Co7Ir in P4/mmm by DFT-PBEsol => volume per atom 11.1 Å³/atom
Al$_5$Co$_2$Ta in No. 139 by DFT-r2SCAN => R at 589 nm 53.93 %, index of refraction at 589 nm 3.821, absorption index k at 589 nm 3.151, index of refraction at 193 nm 1.726, absorption index k at 193 nm 2.663
Sr4Ga6O12S in I-43m by DFT-HSE06 => computed smallest direct gap 3.841 eV
In5BP6 in C2/m, at 10 GPa by DFT-r2SCAN => computed band gap 0.00 eV
MgZrTe2 in P63/mmc by DFT (LDA) (remark: doubtful: the gap is so narrow that the bands may be inverted) => directional harmonic mean hole mass ⟨1/m$_h$*⟩⁻¹ 0.989 m_e
In$_2$CuAgS$_4$ in No. 121, +2.25% shear deformation between [001] and [110] by DFT-PBEsol => R at 589 nm 25.07 %, index of refraction at 589 nm 2.758, absorption index k at 589 nm 0.776, index of refraction at 193 nm 2.023, absorption index k at 193 nm 1.885
CrKTeO$_6$ in No. 149, under 5 GPa pressure by PBEsol+DMFT => long-time d-shell moment in the paramagnet (maximum over sites) 0.998 Bohr magnetons, max. d-shell μ$_{inst}$ 1.833 Bohr magnetons, mass enhancement m*/m 3.111
SnAu$_2$Sb in No. 123 by optB88-vdW => volume per atom 24.4 Å³/atom
Ta4Ir5P5 in I-4, at 2 GPa by DFT-r2SCAN => volume per atom 17.7 Å³/atom
NbScO$_4$ in No. 115 by DFT-r2SCAN => cell parameter a 3.496 Å, c 5.200 Å, ρ 5.275 g/cm^3, mean NN distance 2.010 Å, minimum Nb–neighbor distance d$_{min}$ 1.971 Å
Hf3TiPt6 in Amm2 by mBEEF => computed band gap 0.00 eV
TiLiNaTeO$_6$ in No. 146 by DFT-PBEsol => directional harmonic mean hole mass ⟨1/m$_h$*⟩⁻¹ 3.667 m_e, median photon energy hν for optical transitions 7.247 eV
Co$_{10}$TiTa in No. 47 by DFT (LDA) => net spin moment 0.81 μ_B/atom
CoIr$_4$Hf$_5$ in No. 123 by DFT (LDA) (remark: not the ground state) => density of states N(E) averaged over approximately E$_F$ ± 0.2 eV 0.858 states/eV per atom, largest atomic spin magnetic moment 0.000 Bohr magnetons
V$_2$SrCaO$_6$ in No. 121, under 4 GPa pressure by BEEF-vdW => density of states N(E) averaged over approximately E$_F$ ± 0.2 eV 0.367 states/eV per atom
lutetium copper phosphide LuCu3P2 in P-3m1, no. 164 by DFT-HSE06 => E$_f$ -0.65 eV per atom